SevenNet-0 (machine-learned potential) run on In3Ga4As7 (indium gallium arsenide) in P1, neutral gallium antisite on the indium site (Ga_In) (site 1 of 3), relative to the pure elements, supercell of 28 atoms finished: formation enthalpy = -0.23 eV
MACE-MPA-0 (machine-learned potential) run on NiGe2 in Fm-3m (remark: without LO-TO splitting) finished: highest-frequency Γ mode without LO–TO splitting = 192 1/cm